According to r2SCAN+rVV10, OH adsorbed on TiN(111), with a full layer of O in the places of the next N (coverage 1.08 per nm², intact) (remark: an idealized termination; a bond of the surface opens) has a length of the shortest adsorbate-to-surface O-Ti bond of 1.78 angstrom and a largest change in O-H bond length on adsorption of -0.013 angstrom.